hybrid DFT (HSE06) gives the (100) facet of Rh2KP2 in No. 139 (7.8-Å-thick slab) a calculated E_g of 0.00 eV.
DFT (r2SCAN) predicts that orthorhombic cesium lead trichloride in No. 62 has a calculated E_g of 3.72 eV.
DFT (PBEsol) gives a (100)-oriented slab of ZnCuMg4 (~13 Å thick, outermost Mg replaced by In) a calculated E_g of 0.00 eV.
hybrid DFT (HSE06) predicts that the (001) facet of MoHfGe in No. 62 (16.5-Å-thick slab) has a calculated E_g of 0.00 eV.
hybrid DFT (HSE06) predicts that the (001) facet of ZnSrCl4 in No. 88 (10.7-Å-thick slab) has a calculated E_g of 5.90 eV.
hybrid DFT (HSE06) gives CuRhCa3 in No. 59 a calculated E_g of 0.00 eV.
HSE12s gives the (010) surface of BeZnS2 in Pmn21 (7.2 Å film) a calculated E_g of 4.16 eV.
HISS+SOC predicts that the (100) surface of ScTaCo2Bi2 in Pmn21 (4.3 Å film) has a calculated E_g of 0.71 eV.
revTPSS gives the (11-20) facet of SnPbMgSe3 in No. 156 (4.1-Å-thick slab) a calculated E_g of 2.00 eV.
N12-SX gives the (100) facet of AlCsH2 in No. 63 (11.9-Å-thick slab) a calculated E_g of 0.80 eV.
optPBE-vdW gives GaFe3Si2 in No. 191 a calculated E_g of 0.00 eV.
HISS predicts that the (100) facet of GaInSSe in No. 10 (14.2-Å-thick slab) has a calculated E_g of 0.00 eV.
DFT (PBEsol) predicts that Ag2PbBr4 in C2/m has a calculated E_g of 2.19 eV.
hybrid DFT (HSE06) gives the (101) facet of ZnAgZr4 in No. 123 (9.4-Å-thick slab) a calculated E_g of 0.00 eV.
HSE12 predicts that Ag3Y2LaMg3 in No. 38 has a calculated E_g of 0.00 eV.
DFT-LDA gives the (11-20) facet of GaTi6N in No. 148 (11.5-Å-thick slab) a calculated E_g of 0.00 eV.